TaNb [#227] was studied in PET-OMat-S (machine-learned potential), where its formation energy equals 0.01 eV/atom.
A15 Mo3Ge [Pm-3n] was studied in TM, where its volume equals 15.0 Å³/atom.
Na₂YBiTe₃Se [#6] (ε_biax = +2% in the (010) plane) was studied in DFT-PBEsol, where its static dielectric constant equals 23.3.
Within SCAN+rVV10, K₂MnCl₅Br [#107] (remark: doubtful) is found to have a hole mass (harmonic mean over directions) of 1.324 m_e.
Within BEEF-vdW, 2H-NbS₂ (ε_biax = -2.4% in the (0001) plane) is found to have a volume of 19.9 Å³/atom.
Within DFT-r2SCAN, Na₃MoO₃F₃ [#146] (ε_biax = -3% in the (0001) plane) (remark: without LO-TO splitting) is found to have a highest zone-center phonon frequency of 932 cm-1.
In experiments on unstrained SrCl2 (Fm-3m), the band gap is 7.5 eV. Within HSE06@PBE, cubic SrCl₂ (ε_biax = -4.5% in the (001) plane) is found to have a computed smallest direct gap of 6.536 eV.
Within vdW-DF2, PbSnSeS [#25] is found to have a formation energy of -0.62 eV/atom.
Li₂SrPbSb₂ [#164] was studied in DFT-r2SCAN, where its onset of strong absorption (10 per μm) equals 1.237 eV, its reflectance at 589 nm equals 56.26 %, its refractive index at 589 nm equals 4.536, its extinction coefficient at 589 nm equals 3.292, its refractive index at 193 nm equals 0.965 and its extinction coefficient at 193 nm equals 1.921.
Within DFT-r2SCAN, Fr₂K₆Te₃Se [#42] is found to have a volume of 48.3 Å³/atom.
Within DFT-PBEsol, AuBiF₄ [#141] is found to have a formation energy of -1.58 eV/atom.
Within DFT (LDA), In₅As₄Sb [#82] (remark: doubtful: it includes the strain energy of another functional's geometry) is found to have a formation energy of -0.17 eV/atom.